First-principles data

Task: estimate the G0W0@ωB97X-D3(BJ)//ωB97X-D3(BJ) result for gaseous AlMe2(OCH2CF3) (name: dimethyl(2,2,2-trifluoroethoxo)aluminium) (remark: not checked against measurements).
Answer: BE of occupied level 8 (levels counted from the highest, degeneracies grouped) 15.3 eV, BE of occupied level 9 (levels counted from the highest, degeneracies grouped) 15.6 eV, BE of occupied level 10 (levels counted from the highest, degeneracies grouped) 16.2 eV, BE of occupied level 11 (levels counted from the highest, degeneracies grouped) 16.8 eV, BE of occupied level 12 (levels counted from the highest, degeneracies grouped) 17.1 eV and BE of occupied level 13 (levels counted from the highest, degeneracies grouped) 19.0 eV

Task: estimate the G0W0@ωB97X-D3(BJ)//ωB97X-D3(BJ) result for gaseous AlCl2(NEtMe) (name: dichloro(ethylmethylamido)aluminium) (remark: not checked against measurements).
Answer: BE of occupied level 8 (levels counted from the highest, degeneracies grouped) 13.4 eV, BE of occupied level 9 (levels counted from the highest, degeneracies grouped) 14.2 eV, BE of occupied level 10 (levels counted from the highest, degeneracies grouped) 15.0 eV, BE of occupied level 11 (levels counted from the highest, degeneracies grouped) 15.2 eV, BE of occupied level 12 (levels counted from the highest, degeneracies grouped) 16.0 eV and BE of occupied level 13 (levels counted from the highest, degeneracies grouped) 16.8 eV

Task: estimate the G0W0@ωB97X-D3(BJ)//ωB97X-D3(BJ) result for gaseous InCl2(dmp) (name: dichloro(3-dimethylaminopropyl)indium) (remark: not checked against measurements).
Answer: BE of occupied level 8 (levels counted from the highest, degeneracies grouped) 13.5 eV, BE of occupied level 9 (levels counted from the highest, degeneracies grouped) 14.0 eV, BE of occupied level 10 (levels counted from the highest, degeneracies grouped) 14.0 eV, BE of occupied level 11 (levels counted from the highest, degeneracies grouped) 15.1 eV, BE of occupied level 12 (levels counted from the highest, degeneracies grouped) 15.7 eV and BE of occupied level 13 (levels counted from the highest, degeneracies grouped) 16.5 eV

Q: What does G0W0@ωB97X-D3(BJ)//ωB97X-D3(BJ) give for gaseous InCl2(NH2) (name: amidodichloroindium) (remark: not checked against measurements)?
A: The BE of occupied level 8 (levels counted from the highest, degeneracies grouped) is 16.9 eV, the BE of occupied level 9 (levels counted from the highest, degeneracies grouped) is 24.0 eV, the BE of occupied level 10 (levels counted from the highest, degeneracies grouped) is 24.5 eV, the BE of occupied level 11 (levels counted from the highest, degeneracies grouped) is 25.2 eV, the BE of occupied level 12 (levels counted from the highest, degeneracies grouped) is 25.9 eV and the BE of occupied level 13 (levels counted from the highest, degeneracies grouped) is 26.1 eV.

Q: What does G0W0@ωB97X-D3(BJ)//ωB97X-D3(BJ) give for gaseous GaMe2(SH) (name: dimethyl(sulfanyl)gallium) (remark: not checked against measurements)?
A: The BE of occupied level 8 (levels counted from the highest, degeneracies grouped) is 22.2 eV and the BE of occupied level 9 (levels counted from the highest, degeneracies grouped) is 26.0 eV.

Task: estimate the G0W0@ωB97X-D3(BJ)//ωB97X-D3(BJ) result for gaseous TeCl(NEtMe) (name: chloro(ethylmethylamido)tellurium) (remark: not checked against measurements).
Answer: BE of occupied level 8 (levels counted from the highest, degeneracies grouped) 13.4 eV, BE of occupied level 9 (levels counted from the highest, degeneracies grouped) 14.3 eV, BE of occupied level 10 (levels counted from the highest, degeneracies grouped) 15.3 eV, BE of occupied level 11 (levels counted from the highest, degeneracies grouped) 16.1 eV, BE of occupied level 12 (levels counted from the highest, degeneracies grouped) 16.2 eV and BE of occupied level 13 (levels counted from the highest, degeneracies grouped) 18.7 eV

Q: What does G0W0@ωB97X-D3(BJ)//ωB97X-D3(BJ) give for gaseous In(C5Me5) (name: (pentamethylcyclopentadienyl)indium) (remark: not checked against measurements)?
A: The BE of occupied level 8 (levels counted from the highest, degeneracies grouped) is 14.4 eV, the BE of occupied level 9 (levels counted from the highest, degeneracies grouped) is 14.5 eV, the BE of occupied level 10 (levels counted from the highest, degeneracies grouped) is 15.1 eV, the BE of occupied level 11 (levels counted from the highest, degeneracies grouped) is 15.1 eV, the BE of occupied level 12 (levels counted from the highest, degeneracies grouped) is 16.6 eV and the BE of occupied level 13 (levels counted from the highest, degeneracies grouped) is 19.6 eV.

Q: What does G0W0@ωB97X-D3(BJ)//ωB97X-D3(BJ) give for gaseous Ga(SMe)3 (name: tris(methanethiolato)gallium) (remark: not checked against measurements)?
A: The BE of occupied level 8 (levels counted from the highest, degeneracies grouped) is 15.5 eV, the BE of occupied level 9 (levels counted from the highest, degeneracies grouped) is 20.0 eV, the BE of occupied level 10 (levels counted from the highest, degeneracies grouped) is 20.5 eV, the BE of occupied level 11 (levels counted from the highest, degeneracies grouped) is 24.1 eV, the BE of occupied level 12 (levels counted from the highest, degeneracies grouped) is 24.3 eV and the BE of occupied level 13 (levels counted from the highest, degeneracies grouped) is 26.3 eV.